Calculated properties

reaction of In(OH)2(H2O)–OIn(OH)2(H2O) (model compound for In2O3) with HF and the H3O⁺ ion that cleaves the In–O linkage in water, 3 further explicit waters, etchant at 1 mol/L, its parts already together, an alternative to the lowest path found, a path on which the metal first binds the new group | ωB97M-V/SMD//B3LYP-D4 (remark: this method missed its lab check; the metal has fewer neighbors than in many solids, so may react far more easily than its film; the metal may hold too few waters; ωB97M-V's barriers on metals are below measured ones; forms with a further bridge, which can be much lower, were left out) | activation free energy at 25 °C (largest rise from the reactants or any earlier minimum): 64.7 kJ mol⁻¹
Ta-O bond breaking by F⁻(aq) in Ta2O5 modeled as a TaO(OH)2-OTaO(OH)2 cluster, 3 further explicit waters, etchant at 1 mol/L, an alternative to the lowest path found, a path on which the metal first binds the new group | PBE0-D3(BJ)/SMD//B3LYP-D4 (remark: this method missed its lab check; the metal has fewer neighbors than in many solids, so may react far more easily than its film; the metal may hold too few waters; ωB97M-V's barriers on metals are below measured ones; forms with a further bridge, which can be much lower, were left out) | activation free energy at 25 °C (largest rise from the reactants or any earlier minimum): 50.7 kJ mol⁻¹
water-induced Si–H scission in the Si model cluster SiH2(SiH3)-H under aqueous conditions, 3 further explicit waters, in pure water, an alternative to the lowest path found, associative path | ωB97M-V/SMD//B3LYP-D4 (remark: this method missed its lab check) | activation free energy at 25 °C (largest rise from the reactants or any earlier minimum): 135.1 kJ mol⁻¹
aqueous Si-Sn oxidation by CH3CO3H (SiGeSn cluster model: SiH2(OH)-SnH3), 3 further explicit waters, etchant at 1 mol/L, multistep oxidation | PBE0-D3(BJ)/SMD//B3LYP-D4 (remark: this method missed its lab check) | activation free energy at 25 °C (largest rise from the reactants or any earlier minimum): 63.5 kJ mol⁻¹ | log10 of the Eyring rate constant per bond (s⁻¹) at 25 °C and 1 M etchant: 1.7
the aqueous cleavage of the Si-Si bond of Si(SiH3)F2-SiH3 (a cluster model of silicon) by HF, 1 further explicit water, etchant at 1 mol/L, direct path with no adduct | PBE0-D3(BJ)/SMD//B3LYP-D4 (remark: this method missed its lab check) | activation free energy at 25 °C (largest rise from the reactants or any earlier minimum): 117.9 kJ mol⁻¹ | log10 of the Eyring rate constant per bond (s⁻¹) at 25 °C and 1 M etchant: -7.9
SiH(SiH3)2-H + NH3 (Si-H cleavage in water, Si cluster model), 3 further explicit waters, etchant at 1 mol/L, direct path with no adduct | ωB97M-V/SMD//B3LYP-D4 (remark: this method missed its lab check; rough, as its top isn't a saddle) | activation free energy at 25 °C (largest rise from the reactants or any earlier minimum): 163.2 kJ mol⁻¹ | log10 of the Eyring rate constant per bond (s⁻¹) at 25 °C and 1 M etchant: -15.8 | per-bond log_10(k_TST/L mol⁻¹ s⁻¹) at 25 °C in the dilute limit: -15.8
dimer opening by OH⁻ in water at the Si-Si bond of SiH-Si (silicon cluster model: Si9 cage from Si(100), H-terminated), 3 further explicit waters, etchant at 1 mol/L, associative path | ωB97M-V/C-PCM//B3LYP-D4 (remark: this method missed its lab check) | activation free energy at 25 °C (largest rise from the reactants or any earlier minimum): 42.8 kJ mol⁻¹ | log10 of the Eyring rate constant per bond (s⁻¹) at 25 °C and 1 M etchant: 5.3
the aqueous oxidation of the Ge-H bond of Ge(OH)3-H by H2O2, 3 further explicit waters, etchant at 1 mol/L, an alternative to the lowest path found, multistep oxidation | ωB97M-V/SMD//B3LYP-D4 (remark: this method missed its lab check; probably too high, as this functional overestimates saddles with a long O-O bond; ωB97M-V's barriers for Ge and SiGe are far above those from measured etch rates) | activation free energy at 25 °C (largest rise from the reactants or any earlier minimum): 141.9 kJ mol⁻¹
aqueous cleavage of the Si-Si bond of SiH2-SiH2 in the ring SiH2(SiH2)5 (a cluster model of amorphous silicon) by water, 3 further explicit waters, in pure water, an alternative to the lowest path found, direct path with no adduct | PBE0-D3(BJ)/SMD//B3LYP-D4 (remark: this method missed its lab check; rough, as a constrained structure stands in for a saddle) | activation free energy at 25 °C (largest rise from the reactants or any earlier minimum): 134.4 kJ mol⁻¹
oxidative attack of aqueous HO2⁻ on the Ge–Si bond of the GeH2(SiH3)–SiH3 cluster model of SiGe, no further explicit waters, etchant at 1 mol/L, an alternative to the lowest path found, multistep oxidation | r2SCAN-D4/SMD//B3LYP-D4 (remark: this method missed its lab check; rough, as a constrained structure stands in for a saddle; with so few waters the separated reactants lie too high, so the etchant seems too reactive; ωB97M-V's barriers for Ge and SiGe are far above those from measured etch rates) | activation free energy at 25 °C (largest rise from the reactants or any earlier minimum): 25.2 kJ mol⁻¹
Si–Br bond scission by OH⁻(aq) in the SiH2(SiH3)–Br cluster representing a halogen-etched Si surface, 3 further explicit waters, etchant at 1 mol/L, direct path with no adduct | r2SCAN-D4/SMD//B3LYP-D4 (remark: this method missed its lab check; rough, as its top isn't a saddle) | activation free energy at 25 °C (largest rise from the reactants or any earlier minimum): 30.5 kJ mol⁻¹ | log10 of the Eyring rate constant per bond (s⁻¹) at 25 °C and 1 M etchant: 7.4
Si–Si backbond cleavage by aqueous HF2⁻ at SiF-Si in the H-terminated Si9 dimer cluster model of Si(100), 3 further explicit waters, etchant at 1 mol/L, an alternative to the lowest path found, associative path | LC-ωPBE-D3(BJ)/SMD//B3LYP-D4 (remark: this method missed its lab check; rough, as a constrained structure stands in for a saddle) | activation free energy at 25 °C (largest rise from the reactants or any earlier minimum): 92.8 kJ mol⁻¹
the aqueous cleavage of the B-O bond of B(OH)2-OB(OH)2 (a cluster model of B2O3) by HF, 3 further explicit waters, etchant at 1 mol/L, associative path | DLPNO-CCSD(T)/CBS//B3LYP-D4 plus ωB97M-V/SMD solvation (remark: this method missed its lab check) | activation free energy at 25 °C (largest rise from the reactants or any earlier minimum): 57.5 kJ mol⁻¹ | log10 of the Eyring rate constant per bond (s⁻¹) at 25 °C and 1 M etchant: 2.7
the aqueous cleavage of the Si-C bond of Si(OH)3-CH2SiH3 (a cluster model of SiC or SiCO) by water, no further explicit waters, etchant at 1 mol/L, an alternative to the lowest path found, dissociative path | r2SCAN-D4/SMD//B3LYP-D4 (remark: this method missed its lab check) | activation free energy at 25 °C (largest rise from the reactants or any earlier minimum): 191.5 kJ mol⁻¹
OH⁻-induced splitting of the Si–O bond in the borosilicate glass model SiF3-OB(OH)2 under aqueous conditions, 3 further explicit waters, etchant at 1 mol/L, an alternative to the lowest path found, associative path | ωB97M-V/C-PCM//B3LYP-D4 (remark: this method missed its lab check) | activation free energy at 25 °C (largest rise from the reactants or any earlier minimum): 67.2 kJ mol⁻¹
NH3-induced splitting of the Si–N bond in a water-solvated silicon nitride cluster (Si(OH)3-NHSiH3), 3 further explicit waters, etchant at 1 mol/L, associative path | LC-ωPBE-D3(BJ)/SMD//B3LYP-D4 (remark: this method missed its lab check; ωB97M-V's Si-N barriers are far below those from measured etch rates) | activation free energy at 25 °C (largest rise from the reactants or any earlier minimum): 85.3 kJ mol⁻¹ | log10 of the Eyring rate constant per bond (s⁻¹) at 25 °C and 1 M etchant: -2.2
aqueous cleavage of the Ge-O bond of Ge(OH)3-OSiH3 (a cluster model of SiGe's oxide) by H2O2 (keeping its O-O bond), 3 further explicit waters, etchant at 1 mol/L, associative path | ωB97M-V/SMD//B3LYP-D4 (remark: this method missed its lab check) | activation free energy at 25 °C (largest rise from the reactants or any earlier minimum): 70.9 kJ mol⁻¹ | log10 of the Eyring rate constant per bond (s⁻¹) at 25 °C and 1 M etchant: 0.4 | per-bond log_10(k_TST/L mol⁻¹ s⁻¹) at 25 °C in the dilute limit: 0.4
the aqueous oxidation of the Si-H bond of Si(NH2)3-H (a cluster model of hydrogen-rich nitride or polysilazane) by HO2⁻, 3 further explicit waters, etchant at 1 mol/L, multistep oxidation | DLPNO-CCSD(T)/CBS//B3LYP-D4 plus ωB97M-V/SMD solvation (remark: this method missed its lab check) | activation free energy at 25 °C (largest rise from the reactants or any earlier minimum): 50.0 kJ mol⁻¹ | log10 of the Eyring rate constant per bond (s⁻¹) at 25 °C and 1 M etchant: 4.0
the aqueous cleavage of the B-O bond of B(OH)2-OB(OH)2 (a cluster model of B2O3) by acid hydrolysis with H3O⁺, 3 further explicit waters, etchant at 1 mol/L, associative path | r2SCAN-D4/SMD//B3LYP-D4 (remark: this method missed its lab check; probably too high, as the hydronium must stay beside the bond) | activation free energy at 25 °C (largest rise from the reactants or any earlier minimum): 58.4 kJ mol⁻¹ | log10 of the Eyring rate constant per bond (s⁻¹) at 25 °C and 1 M etchant: 2.6
aqueous Si–Si hydrolysis of the silicon model cluster Si(SiH3)2(OH)–SiH3, 2 further explicit waters, in pure water, direct path with no adduct | PBE0-D3(BJ)/SMD//B3LYP-D4 (remark: this method missed its lab check) | activation free energy at 25 °C (largest rise from the reactants or any earlier minimum): 118.6 kJ mol⁻¹ | log10 of the Eyring rate constant per bond (s⁻¹) in pure water at 25 °C: -8.0
aqueous cleavage of the Si-Si bond of Si(OH)-Si under the dimer of a nine-atom cage cut from Si(100) and capped with H (a cluster model of silicon) by water, 3 further explicit waters, in pure water, an alternative to the lowest path found, associative path | ωB97M-V/C-PCM//B3LYP-D4 (remark: this method missed its lab check) | activation free energy at 25 °C (largest rise from the reactants or any earlier minimum): 101.7 kJ mol⁻¹
breaking of the silicon-silicon bond in Si(SiH3)3-SiH3 (a molecular model of silicon) by the F⁻ ion in water, 3 further explicit waters, etchant at 1 mol/L, direct path with no adduct | ωB97M-V/SMD//B3LYP-D4 (remark: this method missed its lab check) | activation free energy at 25 °C (largest rise from the reactants or any earlier minimum): 128.7 kJ mol⁻¹ | log10 of the Eyring rate constant per bond (s⁻¹) at 25 °C and 1 M etchant: -9.7 | per-bond log_10(k_TST/L mol⁻¹ s⁻¹) at 25 °C in the dilute limit: -9.7
the aqueous cleavage of the Si-O bond of Si(NH2)2(OH)-OSiH3 (a cluster model of silicon oxynitride) by water (helped by H3PO4), 3 further explicit waters, etchant at 1 mol/L, associative path | r2SCAN-D4/SMD//B3LYP-D4 (remark: this method missed its lab check; probably overstates the barrier, as another protonated group would leave first) | activation free energy at 25 °C (largest rise from the reactants or any earlier minimum): 51.3 kJ mol⁻¹ | log10 of the Eyring rate constant per bond (s⁻¹) at 25 °C and 1 M etchant: 3.8
F⁻-mediated aqueous Si–N bond hydrolysis in the Si(OH)3-N(SiH3)2 cluster model of SiN_x, 3 further explicit waters, etchant at 1 mol/L, direct path with no adduct | ωB97M-V/SMD//B3LYP-D4 (remark: this method missed its lab check; ωB97M-V's Si-N barriers are far below those from measured etch rates) | activation free energy at 25 °C (largest rise from the reactants or any earlier minimum): 95.7 kJ mol⁻¹ | log10 of the Eyring rate constant per bond (s⁻¹) at 25 °C and 1 M etchant: -4.0 | per-bond log_10(k_TST/L mol⁻¹ s⁻¹) at 25 °C in the dilute limit: -4.0
the aqueous cleavage of the Si-N bond of Si(NHSiH3)(NH2)2-NHSiH3 (a cluster model of silicon nitride) by OH⁻, 3 further explicit waters, etchant at 1 mol/L, associative path | r2SCAN-D4/SMD//B3LYP-D4 (remark: this method missed its lab check; ωB97M-V's Si-N barriers are far below those from measured etch rates) | activation free energy at 25 °C (largest rise from the reactants or any earlier minimum): 55.8 kJ mol⁻¹ | log10 of the Eyring rate constant per bond (s⁻¹) at 25 °C and 1 M etchant: 3.0
hydrolytic cleavage of the silicon–oxygen bond of the SiO2 model compound Si(OH)F2-OSiH3 facilitated by aqueous HF, 3 further explicit waters, etchant at 1 mol/L, associative path | ωB97M-V/C-PCM//B3LYP-D4 (remark: this method missed its lab check) | activation free energy at 25 °C (largest rise from the reactants or any earlier minimum): 62.3 kJ mol⁻¹ | log10 of the Eyring rate constant per bond (s⁻¹) at 25 °C and 1 M etchant: 1.9
aqueous wet-etch step in which water, with help from H2SO4, breaks the Si-O bond of the low-k OSG model Si(OSiH3)2(CH3)-OSiH3, 3 further explicit waters, etchant at 1 mol/L, its parts already together, associative path | LC-ωPBE-D3(BJ)/SMD//B3LYP-D4 (remark: this method missed its lab check) | activation free energy at 25 °C (largest rise from the reactants or any earlier minimum): 82.8 kJ mol⁻¹ | decadic logarithm of the Eyring–Polanyi rate per bond in s⁻¹ at 25 °C with the pre-formed etchant complex at 1 mol dm⁻³: -1.7
aqueous oxidation of the Si-As bond of SiH2(OH)-AsH2 (a cluster model of arsenic-doped silicon) by H2O2, 3 further explicit waters, etchant at 1 mol/L, multistep oxidation | PBE0-D3(BJ)/SMD//B3LYP-D4 (remark: this method missed its lab check) | activation free energy at 25 °C (largest rise from the reactants or any earlier minimum): 84.1 kJ mol⁻¹ | log10 of the Eyring rate constant per bond (s⁻¹) at 25 °C and 1 M etchant: -1.9
Si-N cleavage reaction in silicon nitride wet etching by aqueous OH⁻ (model cluster Si(NH2)F2-N(SiH3)2), 3 further explicit waters, etchant at 1 mol/L, associative path | LC-ωPBE-D3(BJ)/SMD//B3LYP-D4 (remark: this method missed its lab check; ωB97M-V's Si-N barriers are far below those from measured etch rates) | activation free energy at 25 °C (largest rise from the reactants or any earlier minimum): 63.6 kJ mol⁻¹ | log10 of the Eyring rate constant per bond (s⁻¹) at 25 °C and 1 M etchant: 1.7
aqueous cleavage of the Hf-O bond of Hf(OH)3-OZr(OH)3 (a cluster model of doped or mixed HfO2) by F⁻, 3 further explicit waters, etchant at 1 mol/L, a path on which the metal first binds the new group | ωB97M-V/C-PCM//B3LYP-D4 (remark: this method missed its lab check; the metal has fewer neighbors than in many solids, so may react far more easily than its film; the metal may hold too few waters; ωB97M-V's barriers on metals are below measured ones; forms with a further bridge, which can be much lower, were left out) | activation free energy at 25 °C (largest rise from the reactants or any earlier minimum): 72.3 kJ mol⁻¹ | log10 of the Eyring rate constant per bond (s⁻¹) at 25 °C and 1 M etchant: 0.1
acetic acid-induced Si–O scission in Si(OH)F2-OSiH3 (a cluster mimicking SiO2) in aqueous medium, 3 further explicit waters, etchant at 1 mol/L, associative path | PBE0-D3(BJ)/SMD//B3LYP-D4 (remark: this method missed its lab check) | activation free energy at 25 °C (largest rise from the reactants or any earlier minimum): 78.1 kJ mol⁻¹ | log10 of the Eyring rate constant per bond (s⁻¹) at 25 °C and 1 M etchant: -0.9
the aqueous cleavage of the Si-N bond of Si(NH2)2-NH in the ring Si(NH2)2NH(SiH2NH) (a cluster model of silicon nitride) by acid hydrolysis with H3O⁺, 3 further explicit waters, etchant at 1 mol/L, an alternative to the lowest path found, associative path | ωB97M-V/C-PCM//B3LYP-D4 (remark: this method missed its lab check; ωB97M-V's Si-N barriers are far below those from measured etch rates) | activation free energy at 25 °C (largest rise from the reactants or any earlier minimum): 22.9 kJ mol⁻¹